Calculated properties

We ran PBE0-D3(BJ)//ωB97X-D3(BJ) on the gas-phase dissociative ionization e⁻ + PH2Me → PH2 + CH3⁺ + 2 e⁻ (remark: not checked against measurements) and found that its 0 K thermochemical threshold energy is 12.95 eV.
We ran ωB97M-V//PBE0-D3(BJ) on the gas-phase reaction FeCpI(CO)2 → FeI(CO)2 + Cp (remark: not checked against measurements; unsure, as CCSD(T) disagrees; a ground state's spin is unsure) and found that its bond strength as the dissociation enthalpy at T = 298 K is 278.9 kJ mol⁻¹, its Gibbs energy change on reaction at 298 K and 1 bar is 207 kJ mol⁻¹, its Gibbs energy change on reaction at 500 K and 1 bar is 159 kJ mol⁻¹ and its Gibbs energy change on reaction at 700 K and 1 bar is 111 kJ mol⁻¹.
We ran rev-vdW-DF2 on the bond scission of adsorbed SiI₂CH₃ that gives SiICH₃* and I* on copper (111) (remark: this method missed its lab check; the saddle is mainly another motion than the bond's breaking; further bonds break past the saddle; the top lies below the separated reactants or products) and found that its activation barrier relative to the adsorbed reactant is 0.29 eV.
We ran r²SCAN on HSE06 geometries on Ptᵢ in Si (charge +1, spin 1/2, about C2h symmetry, nucleus: Si with 4 Si at 2.35 to 2.37 Å, 3.75 Å from the atom with the most spin, mean of 4 alike) (remark: probably depends on the cell's size) and found that its net unpaired spin inside the atomic Voronoi polyhedron is 0.011 electrons.
We ran ωB97X-D3(BJ) on the gas-phase reaction HCl + SiH(NH2)3 → H2 + SiCl(NH2)3 (second reactant: a molecular model of a hydride on nitride; surface modeled: silicon nitride) and found that its H–Cl bond distance (reacting bond, first reactant) is 1.28 Å, its BO_Mayer(H–Cl) of the reacting bond in reactant 1 is 0.99, its Si–H interatomic distance for the bond undergoing reaction in the second reactant is 1.49 Å, its Si-H Mayer BO (reacting bond, reactant 2) is 0.95 and its net atomic charge of Si in the second reactant from Hirshfeld analysis is 0.42 e.
We ran HSE06 on r²SCAN geometries on an O atom (bonded to 3 In; 3.71 Å from the defect) at an O vacancy (charge +2; the missing O was bonded to 3 In and 1 Zn; nearest metals Zn at 2.5 Å, In at 2.6 Å, In at 2.7 Å, In at 2.7 Å and In at 3.0 Å) in non-crystalline In-Zn oxide of metal composition In:Zn = 5:1 (remark: such values missed their lab check; a learned potential made the glass) and found that its C_Q(¹⁷O) is 6.46 MHz.
We ran HSE06 on r²SCAN+rVV10 geometries on defect-pyrochlore-structured PbZrO₃ (stress-free, space group Ima2) (remark: not checked against measurements; the defect-pyrochlore cell's phonons weren't tested) and found that its theoretical Eg is 3.2 eV.
We ran r²SCAN+rVV10 on a 3-atom Ta cluster on α-cristobalite SiO₂(101) at 4.9 F nm⁻² (most stable three-dimensional or standing geometry) and found that its closest Ta···Ta contact within the cluster is 2.45 Å, its nearest-neighbour distance to surface F is 2.09 Å, its net Bader charge of the cluster is 1.21 e, its net Hirshfeld spin moment of the cluster is 1.0 μB and its adhesion energy relative to the free cluster frozen in its supported geometry (positive = bound) is 2.13 eV.
We ran TASK on r²SCAN geometries on SnO2 (P42/mnm) with H on 1.04% of the O sites (5.7×10²⁰ cm⁻³) (periodic array of neutral dopants, at the undoped r2SCAN lattice, no spin-orbit coupling) (remark: the same calculation in HSE06 missed its lab check) and found that its theoretical shift in band-gap energy when the undoped host is given as many electrons, balanced by a uniform positive background charge is -0.010 eV, its absorption-edge blueshift for the pristine host with as many added electrons and a uniform compensating background is 0.949 eV, its optical effective mass m*_opt of the dopant-free host with as many extra electrons and a uniform neutralizing background is 0.357 m0 and its unscreened plasma energy ħω_p of the undoped host at the same electron density in jellium is 1.49 eV.
When the gas-phase dissociative ionization e⁻ + GeHBr2 → GeBr2⁺ + H + 2 e⁻ is calculated with PBE0-D3(BJ)//ωB97X-D3(BJ) (remark: not checked against measurements), the 0 K thermochemical threshold energy is 10.89 eV.
When Siᵢ in GaAs (in the energetically most favorable arrangement on its migration route) is calculated with hybrid DFT (HSE06) (remark: the same calculation in r2SCAN missed its lab check), the minimum eigenvalue of the elastic dipole tensor P(q = +2), electron chemical potential at the VBM (positive for a defect that expands the host) is 7.8 eV, the elastic dipole P_mid (intermediate eigenvalue, positive for outward expansion of the crystal), charge +2, EF = VBM is 9.3 eV and the P_max(q = +2, EF = E_VBM), largest eigenvalue of the elastic dipole tensor (positive = expansion) is 9.3 eV.
When Mg on Al's site next to a vacancy of O in alpha-Al2O3 in R-3c (charge 0, spin 1/2, about C1 symmetry, nucleus: Al with 5 O at 1.80 to 1.96 Å, 2.91 Å from the atom with the most spin) is calculated with hybrid DFT (HSE06), the quadrupole coupling constant CQ(²⁷Al) is 4.48 MHz, the EFG asymmetry parameter η is 0.28, the net unpaired spin inside the atomic Voronoi polyhedron is 0.139 electrons, the spin-up minus spin-down s occupation in the atom's PAW sphere is 0.006 electrons, the spin-up minus spin-down p occupation in the atom's PAW sphere is 0.015 electrons and the integrated d spin density inside the atomic PAW sphere is 0.010 electrons.
When a Ga atom (bonded to 5 O; 3.98 Å from the defect) at interstitial H (charge -1; as H on metal; nearest metals Zn at 1.8 Å, In at 1.9 Å, Zn at 2.5 Å, In at 3.4 Å and Zn at 3.5 Å) in amorphous InGaZnO4 (cooled at 3 K/ps) is calculated with LAK on r²SCAN geometries (remark: such values missed their lab check; a learned potential made the glass; usually not the lowest form at this charge; includes a lasting rearrangement of the glass), the ⁷¹Ga quadrupolar coupling constant C_Q is 13.2 MHz.
We ran DFT (r2SCAN) on C on O's site next to Zr on Hf's site in monoclinic HfO2 in P21/c (charge -2, on the O site with 4 Hf at 2.14 to 2.25 Å) and found that its atoms-in-molecules (AIM) charge of one oxygen atom 4.6 Å from the defect's center is -1.30 e.
We ran B2GP-PLYP-D3(BJ)//ωB97X-D3(BJ) on the gas-phase dissociation Ir(dmae) → Ir + dmae (dmae: 2-dimethylaminoethoxo) (remark: not checked against measurements) and found that its BDE(0 K) is 3.65 eV.
We ran ωB97M-V//ωB97X-D3(BJ) on gas-phase fragmentation of the InF₂(OH)⁻ anion to F⁻ and neutral InF(OH) (remark: not checked against measurements) and found that its dissociation energy D_0 is 3.18 eV.